monoclinic ZrO$_2$, pair made of a calcium-for-zirconium substitution and a titanium-for-zirconium substitution, ground-state configuration in each charge state; r2SCAN (remark: not checked against measurements); V$_{rel}$ (q = -2, E$_F$ = VBM): 5.8 Å³; defect relaxation volume in charge state -2 at E$_F$ = E$_{CBM}$: 5.5 Å³; rate of change of the formation energy with equibiaxial tensile strain in (001), charge -2, Fermi level at the top of the valence band: -68 meV/%; linear coefficient of E$_f$(ε) for uniaxial stress in the [100] direction, ε > 0 in tension, charge state -2, ε$_F$ at the VBM: -99 meV/%
aqueous cleavage of the Ti-O bond of Ti(OSiH$_3$)$_2$(OH)-OSiH$_3$ (a cluster model of a silicate of Ti) by water, hydrolytic cleavage in neat water with 3 additional explicit waters; r²SCAN-D4/SMD//B3LYP-D4 (remark: this method missed its lab check; the metal has fewer neighbors than in many solids, so may react far more easily than its film; the metal may hold too few waters; ωB97M-V's barriers on metals are below measured ones; forms with a further bridge, which can be much lower, were left out); maximum Gibbs energy rise from the reactants or any minimum to a later transition state at 25 °C: 45.5 kJ mol⁻¹; lg(k/s⁻¹) per bond from Eyring theory in pure H2O at 25 °C: 4.8
cleavage of the Ga–As bond by HF in water for the Ga(OH)$_2$(H$_2$O)-AsH$_2$ cluster model of GaAs, 1 explicit waters added, 1 mol/L etchant, incoming group attaches to the metal first; ωB97M-V/SMD//B3LYP-D4 (remark: this method missed its lab check; includes the metal's uptake of water; the metal may hold too few waters); Gibbs free energy of the reactant complex relative to the separated reactants at 25 °C: -1.9 kJ mol⁻¹; G$_{rel}$ of the 1st TS (Ga–F formation with 2-fold H transfer, 25 °C, separated reactants as reference): 29.2 kJ mol⁻¹; G$_{rel}$ of the 1st intermediate (intact bond, new metal-bound group other than H2O, T = 25 °C, referenced to separated reactants): -23.1 kJ mol⁻¹; free energy at 25 °C of the second activated complex (3 hydrogen transfers) relative to the sum of the individual reactant free energies: 52.6 kJ mol⁻¹; G(INT2) − G(separated reactants) at 25 °C (bond intact, new non-aqua ligand on the metal): 8.3 kJ mol⁻¹; Gibbs energy ΔG of the post-reactive complex relative to the reactants at infinite separation (25 °C): -5.2 kJ mol⁻¹
ordered Hf$_{0.5}$Zr$_{0.5}$O$_2$ (Pc, no. 7), pair made of a tungsten-for-hafnium substitution and a hydrogen interstitial defect, polar orthorhombic phase, Hf and Zr in alternate (001) planes, charge +1, spin 1, about C1 symmetry, nucleus: W with 7 O at 2.03 to 2.21 Å and 1 H at 2.41 Å, part of the defect and with the most spin; HSE06; integrated spin magnetization in the atom's Voronoi volume: 1.521 electrons; PAW-sphere s spin population of the atom: 0.069 electrons; site-projected net spin of p character (PAW sphere): 0.006 electrons; d contribution to the site's PAW-sphere spin magnetisation: 1.454 electrons; N$_f$↑ − N$_f$↓ in the atom's PAW sphere: 0.001 electrons
bare (10-10) face of AlN, reaction AlCl3(g) → AlCl2* + Cl* (dissociative adsorption; AlCl2 goes to the N atom and Cl to the Al atom) at two top atoms that face each other across a trough (bare Al and bare N), in-plane supercell area of 1.23 nm²; RPBE//r²SCAN+rVV10 (remark: not checked against measurements); reactant E$_{ad}$ (negative for exothermic adsorption): -2.83 eV; reaction energy ΔE (separated reactants → product): -2.75 eV
HfSiO$_4$ (I4$_1$/amd, no. 141), pair made of a fluorine-for-oxygen substitution and an yttrium-for-hafnium substitution, charge 0, atom: Y with 7 O at 2.15 to 2.39 Å and 1 F at 2.32 Å, part of the defect; HSE06 ΔSCF on r²SCAN geometries (remark: such values missed their lab check, which had only other elements); Y 3d binding energy minus that of yttrium substituting for hafnium in charge state -1: 0.64 eV
4H-SiC (P63mc) with Ti on 1.56% of the C sites (7.6×10²⁰ cm⁻³), periodic array of neutral dopants, site beside 4 Si (quasi-cubic), at the undoped r2SCAN lattice, site symmetry m, no spin-orbit coupling; TASK on r²SCAN geometries (remark: not checked against measurements); calculated band center of the lowest impurity band in the band gap, measured from the valence band maximum: 1.14 eV; calculated E$_{min}$(IB) − E$_{VBM}$ for the lowest in-gap impurity band: 1.00 eV; calculated top of the lowest impurity band in the gap above the valence band edge: 1.29 eV; filling fraction of the lowest-lying in-gap impurity band: 100 %; Ti character of the lowest in-gap impurity band: 45 %; Ti-neighbor share of the lowest in-gap impurity band: 23 %
InP, pair made of a silicon-for-indium substitution and a hydrogen interstitial defect, charge +1, spin 1/2, about C3v symmetry, nucleus: In with 4 P at 2.54 to 2.55 Å, 2.55 Å from the atom with the most spin, mean of 3 alike; HSE06 (remark: this charge is never the stable one; the isotropic part lacks core polarization); ¹¹⁵In HFC tensor principal value closest to zero: -40.7 MHz; intermediate-magnitude principal value of the ¹¹⁵In hyperfine tensor: -42.5 MHz; ¹¹⁵In HFC tensor principal value of greatest magnitude: -46.2 MHz
pristine NiSi(010) in the Pnma setting with b as the smallest lattice parameter, surface Ni atom (bonded to 4 Si, and to Cl and W of the adsorbate; 0.2 Å above the adsorbate-free surface's top heavy atom) beside intact adsorbed WCl5, surface coverage 0.89 nm⁻²; RPBE ΔSCF on r²SCAN+rVV10 geometries (remark: its lab check passed, but had no case like this; the thin slab distorts; the surface is metastable, as it has a lower form; at best metastable, as a reacted form is lower); Ni 2p3/2 CLS relative to the substrate component: -0.77 eV
gaseous silicon tetraiodide (SiI4), Si atom (bonded to 4 I), free gas-phase molecule; all-electron r²SCAN ΔSCF on r²SCAN+rVV10 geometries; ΔE$_B$(Si 2p3/2) relative to Si bound to 4 H in SiH$_4$(g): 1.55 eV
fluorinated bixbyite Y2O3(111), with 3.1 F per nm², reaction Y* + 3 F* + 2 H2(g) → Y vacancy + YH2F(g) + 2 HF(g) at a top Y atom (originally bonded to 3 O and 3 F), 1.94 nm² cell; RPBE//r²SCAN+rVV10 (remark: r2SCAN+rVV10 missed its lab check on which materials etch); ΔE$_{overall}$ per atom removed: 10.75 eV
C (Fd-3m, no. 227), pair made of germanium on a lattice site and magnesium on a lattice site, charge +1, spin 1/2, about Cs symmetry, nucleus: C with 3 C at 1.47 to 1.60 Å and 1 Mg at 1.86 Å, with the most spin; HSE06; principal ¹³C hyperfine coupling constant of smallest magnitude: 24.8 MHz; intermediate-magnitude principal value of the ¹³C hyperfine tensor: 25.4 MHz; ¹³C hyperfine tensor eigenvalue with the largest absolute value: 153 MHz; core-polarization contribution to the ¹³C isotropic hyperfine coupling constant: -50.3 MHz